## amorphous Y2Si2O7, reaction Y-O + NH3 → Y-NH2 + H-O of one molecule with one Y-O bond, at one 2.26 Å bond picked for a low transition state and for a low product, with the attacked Y bonded to 8 O, and the leaving O to 1 Si and 2 Y at angles of 98° and 141° to the bond
r2SCAN+rVV10 results
remark: this method missed its lab check on reaction energies; a learned potential made the glass; other bonds change too; the search is unsure in glasses with a metal; the attacked bond doesn't fully break
Gibbs free energy of reaction at 25 °C with each gas at 1 bar: -0.04 eV
Gibbs free energy of reaction at 400 °C with each gas at 1 bar: 0.60 eV
Gibbs free energy of reaction at 900 °C with each gas at 1 bar: 1.41 eV

## glassy GeSe, reaction Ge-Se + HF → Ge-F + H-Se of one molecule with one Ge-Se bond, at one 2.37 Å bond picked for a low transition state, with the attacked Ge bonded to 2 Se and 2 Ge, and the leaving Se to 2 Ge at an angle of 113° to the bond
r2SCAN+rVV10 results
remark: this method missed its lab check on reaction energies; a learned potential made the glass; the attacked bond doesn't fully break
Gibbs free energy of reaction at 25 °C with each gas at 1 bar: 0.48 eV
Gibbs free energy of reaction at 400 °C with each gas at 1 bar: 0.97 eV
Gibbs free energy of reaction at 900 °C with each gas at 1 bar: 1.60 eV